BiGe₂O₆ in P3̄1m, element: Bi by DFT-r2SCAN => mean screening shift of Bi 4f7/2 0.14 eV
Bi₃SbAs₂ in Cm, element: Bi by DFT-r2SCAN => mean screening shift of Bi 4f7/2 -0.09 eV